{"compound": "monoclinic Tm2CuFeO6", "space_group": "P2_1/c", "method": "r²SCAN+U", "remark": "4f levels left out", "calculated Kane energy parameter of the lowest vertical band-to-band transition [eV]": 0.25, "calculated optical absorption edge minus bandgap [eV]": 0.01, "birefringence Δn at 589 nm": 0.306, "index of refraction n for 589 nm light": 2.79}